With DFT-r2SCAN, we obtain for Fe$_3$Zn$_5$ (space group Cmmm, #65) an average Bader volume of Fe of 12.6 Å3 and an average Bader volume of Zn of 13.0 Å3.
Calculations on Y$_3$RuZn$_8$ (space group R3m, #160) with DFT-r2SCAN yield a minimum Zn–Zn interatomic distance of 2.56 angstrom, a d$_{NN}$(Y–Ru) of 2.83 angstrom and a d$_{NN}$(Y–Zn) of 2.94 angstrom.
Calculations on KInPu$_2$Cl$_8$ (space group P2/m, #10) with DFT-HSE06 yield a calculated VBM–CBM gap of 2.27 eV.
With DFT-r2SCAN, we obtain for Sr$_2$Cu$_3$AuSn$_4$ (space group P-4m2, #115) a calculated band gap in the presence of spin-orbit coupling of 0.00 eV.